1. triclinic SrCaCl2Br2 (#2): OFR2 alloy formation enthalpy from the P21/m parent compounds SrClBr and CaClBr 3.853 meV/atom